compound & space group & case & theory & remark & formation energy [eV/atom] \\
\hline
MgCdZn$_{2}$O$_{4}$ & Cm, no. 8 & - & LDA & doubtful: it includes the strain energy of another functional's geometry & -1.84 \\
CoCu$_{2}$ & P$\bar{3}$m1, no. 164 & - & GGA-PBE & - & 0.10 \\
Li$_{2}$VScO$_{4}$ & P2/m, no. 10 & - & GGA-PBE & - & -2.59 \\
AuSbW$_{2}$O$_{8}$ & P2, no. 3 & - & RPBE & doubtful: it includes the strain energy of another functional's geometry & -1.39 \\
EuCdSTe & R3m, no. 160 & - & PET-OMat-S (machine-learned potential) & - & -1.11 \\
SbVS4 & - & sheet & LDA & - & -0.57 \\
MgCdIn$_{4}$O$_{8}$ & F$\bar{4}$3m, no. 216 & - & GGA-PBE & - & -1.66 \\
Sr$_{2}$CaTi$_{3}$O$_{9}$ & P4/mmm, no. 123 & - & r²SCAN & - & -3.43 \\